Computed values

compound  case  method  remark  ⁶⁷Zn quadrupole coupling C_Q (eQV_zz/h) [MHz]  quadrupole asymmetry parameter η
amorphous InGaZnO4 of low density (5.53 g/cm³)  Zn atom (neighbours O at 1.88, 1.91 and 2.00 Å; nearest metal Zn at 3.10 Å; 2.26 Å from the defect) at an O vacancy (charge +2; the missing O was bonded to 1 Ga and 2 Zn; nearest metals Zn at 2.3 Å, Ga at 2.3 Å, Ga at 3.0 Å, Zn at 3.2 Å and Ga at 3.8 Å)  HSE06 on r2SCAN geometries  such values missed their lab check; a learned potential made the glass; includes a lasting rearrangement of the glass  45.4  0.85